{"compound": "Pt4Mg7Ca3", "space_group": "C2/m", "system": "(112) surface plane", "method": "r2SCAN", "γ_surf [J m⁻²]": 0.90}
{"compound": "V16CoMg3O36", "space_group": "I4", "method": "r2SCAN+U", "heat of formation [eV per atom]": -2.44}